Formula, Symmetry, System, Method, Result
Pb4La2O7, P-1, wavelength: 589, HSE06 with independent particles, "absorption coefficient α at λ = 589 nm from the HSE06 band structure 0 per μm; electronic dielectric constant ε∞ (HSE06, IPA) 4.33; Vd (HSE06 bands) 15.5"
L12 Ni3Ge, -, -, r2SCAN meta-GGA, "fully quasi-harmonic mean linear thermal expansivity at T = 300 K computed with r2SCAN 13.2 ×10⁻⁶ K⁻¹; r²SCAN fraction of the positive part of CTE(300 K) compensated by modes with γi < 0 0.00 %; Eα² at 300 K (Young's modulus E, mean linear CTE α from r2SCAN) 38.5 J/(m³ K²)"
CuBe3AlO5, R3m, temperature: 300, Boltzmann equation in r²SCAN+U, "mean relative phonon linewidth at 300 K (BTE, r2SCAN+U) 0.39 %; relative contribution of phonon coherences to the lattice thermal conductivity at 300 K (BTE, r2SCAN+U) 0.20 %"
Ca3Mg2O2N2, R-3m, "temperature: 300, grain: 20", "Boltzmann equation in PET-MAD, on a structure that the potential relaxed and DFT didn't", "mean LTC at 300 K (phonon Boltzmann equation, machine-learned force field) 9.58 W/(m K); κL along the highest-κL direction (BTE, MLIP, 300 K) 10.77 W/(m K); LTC in the most thermally resistive direction at 300 K from the phonon Boltzmann equation with MLIP force constants 7.21 W/(m K); ratio of largest to smallest principal lattice thermal conductivity at 300 K from the phonon Boltzmann equation with a machine-learnt potential 1.49; mean lattice contribution to the thermal conductivity at 300 K with all elements monoisotopic (Boltzmann equation, machine-learnt potential) 9.76 W/(m K); mean relative phonon linewidth at 300 K (BTE, machine-learning potential) 1.99 %"
B2AsP, R3m, (11-20) face, r²SCAN+rVV10, E_surf 1.98 J m⁻²
Th2Pa2SnN4Te, P4/mmm, -, r2SCAN meta-GGA, cell volume per atom 20.6 A^3/atom
ordered Sn0.3Ge0.5Si0.2O2, P2, -, "MPB, on r²SCAN with the gap of HSE06", lower wavelength bound of a waveguide's anomalous-dispersion regime 559 nm
BiSb, R-3m, -, "r²SCAN+rVV10, from the optical spectrum", intraband plasma frequency 2.10 eV